{"formula": "rhombohedral KZn₄Sb₃O₁₂", "sg": "R3", "xc": "r²SCAN", "main component Vzz of the EFG tensor at K [×10²¹ V/m²]": 1.65, "ηQ(K)": 0.00, "K quadrupolar coupling constant CQ (absolute value) [MHz]": 2.40, "highest nuclear quadrupole resonance frequency of potassium [MHz]": 1.20, "main component Vzz of the EFG tensor at Sb [×10²¹ V/m²]": -5.00, "ηQ(Sb)": 0.78}
{"formula": "La3AuN", "sg": "Cmcm", "xc": "r²SCAN+rVV10", "main component Vzz of the EFG tensor at N [×10²¹ V/m²]": 0.10, "ηQ(N)": 0.41, "N quadrupolar coupling constant CQ (absolute value) [MHz]": 0.051, "highest nuclear quadrupole resonance frequency of nitrogen [MHz]": 0.043}